Computed values

optB88-vdW//rev-vdW-DF2 predicts that the elementary step Si2H6* → 2 SiH3* over Ir(111) in the presence of 3.1 coadsorbed acac ligands per nm² (1.61 nm² cell, acac: acetylacetonate) (remark: the same calculation in rev-vdW-DF2 missed its lab check on clean surfaces' barriers; it may split as it lands; the layer has a lower arrangement that the search missed; the layer rearranges into a higher form than its reference, and a lower one may exist; the search may have missed a lower arrangement of the layer; the path may rise further; only an estimate, as no saddle converged) has a forward activation barrier from the adsorbed reactant of 0.72 eV.
PBEsol ΔSCF on r2SCAN+rVV10 geometries predicts that a C atom (in C9H17N2Zr; bonded to H, 2 C and Zr; one of 5 alike) of the adsorbed product of the step O-H* + ZrCp(NMe2)3 → O-Zr(C5H5)(NMe2)2* + HNMe2 on a-HfO2 (6.7 OH/nm²) (adsorbed at an areal density of 0.84/nm²) (remark: not checked against measurements; one small patch, and a learned potential made the glass; the product may have lower forms) has a C 1s ΔBE relative to C bonded to H, 2 C and Zr in gaseous CpZr(NMe2)3 of -0.92 eV.